At the r2SCAN+rVV10 level, a slab model of the orthorhombic Pca21 ZrO2 (100) surface (free-standing, 6 cation layers) (polar axis [001], 1 added O (peroxo) per side per 26 Å² cell) (remark: not checked against measurements; it may have no barrier to the lower form; only metastable) shows a γ_surf (mean of both faces, relative to the crystal and free O2 at 0 K) of 1.73 J/m^2, an energy with respect to the bulk monoclinic (P21/c) phase and isolated O2 at 0 K of 497.5 meV per cation, an energy of the peroxide-bearing film minus that of the bare film and the O2 consumed, per added O of -0.061 eV, an energy relative to the most stable structure found for this film of 8 meV per cation, an absolute vacuum-level difference between the two surfaces of 0.00 eV and an IE shift vs. bare film (from bulk Ev, avg. of both faces) of -0.09 eV.
According to LDA on r2SCAN+rVV10 geometries, a slab model of the orthorhombic Pca21 HfO2 (010) surface (free-standing, 4 cation layers) (polar c axis, bare surfaces) (remark: not checked against measurements; it may have no barrier to the lower form; only metastable) has a γ_surf (mean of both faces) of 2.12 J/m^2, a relative energy ΔE referenced to monoclinic P21/c bulk of 918.0 meV per cation and an absolute vacuum-level difference between the two surfaces of 0.00 eV.